[PET-OMAD-S (machine-learned potential)] Ta3AlC2 MAX phase, +1% biaxial strain parallel to (0001): energy relative to the unstrained cell = 2.534 meV/atom, mean in-plane stress, positive in tension = 3.004 GPa
[PBEsol] Al5C3N in P63/mmc, [0001] axis strained uniaxially by -2%: lattice constant a = 3.343 Å, lattice constant c = 20.41 Å, density = 3.108 g/cm³, mean distance to the nearest neighbour = 1.947 Å, shortest distance from N to its first shell of neighbours = 1.930 Å, longest distance from N to its first shell of neighbours = 1.965 Å [experiment: unstrained Al5C3N (P63mc): density 3.039 g/cm³ (X-ray density, X-ray diffraction)]
[PBE] TiNbCN in R3m, +2.25% shear strain between [1-100] and [0001]: mean distance to the nearest neighbour = 2.148 Å, shortest distance from Nb to its first shell of neighbours = 2.184 Å, longest distance from Nb to its first shell of neighbours = 2.250 Å
[PBEsol] WMo5 in C2/m, +1% biaxial strain parallel to (100): volume = 16 Å³ per atom